We ran PBEsol on the point defect V(C)[0] in tetragonal NbTiCN (space group P4/mmm, no. 123) (32-atom cell) and found that its DOS near EF (about ±0.4 eV) is 0.398 states/eV per atom.

When orthorhombic Hf₃CN₂ (space group Immm, no. 71) is calculated with SCAN, the DOS near EF (about ±0.4 eV) is 0.237 states/eV per atom.

We ran PBEsol on trigonal MoTaN₂ (space group P3m1, no. 156) and found that its DOS near EF (about ±0.4 eV) is 0.316 states/eV per atom.

We ran optB86b-vdW on hexagonal TiWSe₄ (space group P6̄m2, no. 187) and found that its DOS near EF (about ±0.4 eV) is 0.319 states/eV per atom.

We ran PBE on the point defect Al(Co) in cubic ordered Ta₀.₅Nb₀.₅Co₂ (space group F4̄3m, no. 216) (1 in 16) and found that its DOS near EF (about ±0.4 eV) is 1.452 states/eV per atom and its maximum spin magnetic moment on a single atom is 0.002 Bohr magnetons.

When the point defect Nᵢ[0] in gray antimony (Sb) (under -2% of biaxial strain in the (0001) plane, 32-atom cell) is calculated with PBEsol, the DOS near EF (about ±0.4 eV) is 0.312 states/eV per atom.

When the point defect N(C) in hexagonal Si₂GeC (space group P6₃mc, no. 186) (1 in 8) is calculated with r2SCAN, the DOS near EF (about ±0.4 eV) is 0.160 states/eV per atom.

We ran PBE on the point defect Alᵢ[0] in MAX-phase AlTi₂N (32-atom cell) and found that its DOS near EF (about ±0.4 eV) is 0.434 states/eV per atom.

When tetragonal ordered Al₀.₇₅In₀.₂₅ (space group I4/mmm, no. 139) is calculated with PBE, the DOS near EF (about ±0.4 eV) is 0.407 states/eV per atom.

When the point defect As(N) (next to 6 Ta) in orthorhombic WTaN₂ (space group Pmm2, no. 25) (1 in 12) is calculated with PBE, the DOS near EF (about ±0.4 eV) is 0.380 states/eV per atom.

When As substituting for P in MoP (space group P3m1) (1 in 18) is calculated with rVV10, the DOS near EF (about ±0.4 eV) is 0.392 states/eV per atom.

When a neutral C vacancy in V4C3N (space group Pm-3m) (32-atom cell) is calculated with PBEsol, the DOS near EF (about ±0.4 eV) is 0.611 states/eV per atom.

When Ti2GeSi3 (space group P2/c) is calculated with TPSS, the DOS near EF (about ±0.4 eV) is 0.365 states/eV per atom.

We ran LDA (VWN) on the point defect F(C) in alpha-Ta₂C (space group P3̄m1, no. 164) (1 in 9) and found that its DOS near EF (about ±0.4 eV) is 0.389 states/eV per atom.

When HfTi3Si8 (space group C2) is calculated with PBEsol, the DOS near EF (about ±0.4 eV) is 0.281 states/eV per atom.

When the point defect V(Ir)[0] in orthorhombic Ir₂TiWO₈ (space group Immm, no. 71) (24-atom cell) is calculated with PBEsol, the DOS near EF (about ±0.4 eV) is 0.367 states/eV per atom.

When orthorhombic FeTe (space group Cmme, no. 67) (under -2.4% of biaxial strain in the (001) plane) is calculated with r2SCAN, the DOS near EF (about ±0.4 eV) is 0.592 states/eV per atom and the maximum spin magnetic moment on a single atom is 2.607 Bohr magnetons. Experiment gives unstrained FeTe (P4/nmm) an ordered moment of 2 μB (for Fe, approximate, slightly off-stoichiometric).

We ran PW91 on the point defect V(Si)[0] (site 1 of 4) in tetragonal LaCa₃Si₈ (space group P4̄m2, no. 115) (24-atom cell) and found that its DOS near EF (about ±0.4 eV) is 0.317 states/eV per atom.

We ran r2SCAN on Se (space group Pm-3m) and found that its DOS near EF (about ±0.4 eV) is 0.490 states/eV per atom.

When a neutral Cd interstitial in PdCd3 (space group Pm-3m) (32-atom cell) is calculated with PBE, the DOS near EF (about ±0.4 eV) is 0.287 states/eV per atom.

When monoclinic Pt₃PdGeSi₃ (space group Pm, no. 6) is calculated with LDA, the DOS near EF (about ±0.4 eV) is 0.254 states/eV per atom.

We ran r2SCAN on the point defect Al(Fe) in L10 FeNi (1 in 16) and found that its DOS near EF (about ±0.4 eV) is 0.560 states/eV per atom, its spin polarization near EF is -50.41 %, its net spin magnetic moment per cell is 51.82 Bohr magnetons and its maximum spin magnetic moment on a single atom is 2.906 Bohr magnetons.

We ran PBE+D3(BJ) on a neutral Se-on-S antisite (site 1 of 3) in NbWS3Se (space group P3m1) (24-atom cell) and found that its DOS near EF (about ±0.4 eV) is 0.377 states/eV per atom.

When TaNbC (space group P3m1) is calculated with PBEsol, the DOS near EF (about ±0.4 eV) is 0.389 states/eV per atom, the shear modulus (VRH average) is 128.0 GPa, the Hill-averaged Young's modulus is 328.6 GPa, the single-crystal elastic constant C11 is 465.0 GPa, the single-crystal elastic constant C12 is 157.5 GPa and the single-crystal elastic constant C13 is 137.8 GPa.